## YRuO4 [P21/c], (10-1) surface, ending in Y over RuO
r2SCAN meta-GGA results
filled surface-state level above E_v: 0.73 eV
directionally averaged tensile surface stress: -0.2 N/m

## wurtzite-derived Mg2PN3
r2SCAN meta-GGA results
minimum P–N interatomic distance: 1.62 Å
minimum Mg–N interatomic distance: 2.07 Å

## TaInSr2O6 [P2_1/c, #14], H_i
HSE06 hybrid DFT results
charge-state transition level (1+/1−) referenced to the VBM: 4.36 eV
charge-state transition level (1+/1−) under the CBM: 1.49 eV

## argyrodite Ag8GeS6, F_S, site 4a at 0.24 0.73 0.11, in the growth that favours it most
r2SCAN with HSE06 band edges results
defect formation energy with E_F halfway between the VBM and CBM: 0.40 eV

## Ga0.867B0.133N [P6_3mc, #186], randomly substituted solid solution
r2SCAN meta-GGA results
mixing energy per atom (ΔE_mix): 111.6 meV per atom
enthalpic interaction parameter: 1.931 eV per shared site
density: 5.95 g/cc
V/V_Vegard − 1: 0.8 %

## Ag5Cu [P4/mmm, #123], (100)-oriented surface, outermost layer a half-occupied layer of CuAg2, subsurface 3 Ag
r2SCAN meta-GGA results
out-of-plane displacement of outer copper atoms (positive away from the slab centre): -0.41 Å
out-of-plane displacement of outer silver atoms (positive away from the slab centre): -0.18 Å

## ordered In0.875Al0.125P [F-43m, #216], H_i
r2SCAN+rVV10 with HSE06 band edges results
charge-state transition level (1+/1−) referenced to the VBM: 1.14 eV
charge-state transition level (1+/1−) under the CBM: 0.56 eV

## VInO4-V, Vac_V
r2SCAN with HSE06 band edges results
remark: further charges may be stable
charge-state transition level (3+/2+) referenced to the VBM: 0.57 eV
charge-state transition level (3+/2+) under the CBM: 2.46 eV
charge-state transition level (2+/1+) referenced to the VBM: 1.16 eV
charge-state transition level (2+/1+) under the CBM: 1.88 eV
charge-state transition level (1+/0) referenced to the VBM: 1.16 eV
charge-state transition level (1+/0) under the CBM: 1.87 eV

## L12 Al3Ti, single cobalt impurity atom
r2SCAN meta-GGA results
remark: it replaces Al
E_sol at the solubility limit: -0.02 eV
solute-induced volume change: -7.9 Å³ per solute atom

## ZnRb2H4 [Pnma, #62], Li_i
r2SCAN with HSE06 band edges results
charge-state transition level (1+/0) referenced to the VBM: 4.17 eV
charge-state transition level (1+/0) under the CBM: 1.02 eV

## Zn6Sm2Ge3 [P-62m, #189], (0001)-oriented surface, outermost layer Zn3Ge3, subsurface Sm2Zn3 and, on the other side, outermost layer Sm2Zn3, subsurface Zn3Ge3
r2SCAN meta-GGA results
mean surface energy γ: 1.32 J/m^2
isotropic part of the mean tensile surface stress: 1.5 N/m

## Ga4HgP4Se [R3m, #160], V_Ga, site 3a at 0 0 0.59
r2SCAN with HSE06 band edges results
charge-state transition level (2+/0) referenced to the VBM: 0.10 eV
charge-state transition level (2+/0) under the CBM: 1.53 eV
charge-state transition level (0/1−) referenced to the VBM: 0.41 eV
charge-state transition level (0/1−) under the CBM: 1.23 eV